{"compound": "PtBa₂O₄", "space_group": "I4/mmm", "method": "r2SCAN", "colour CIELAB (L*)": 59, "colour CIELAB (a*)": -11, "colour CIELAB (b*)": 35, "colour CIELAB (C*)": 37}
{"compound": "C₁₂H₁₉NO₂", "space_group": "Cc", "method": "r²SCAN+rVV10", "mean electron mass [m_e]": 6.00}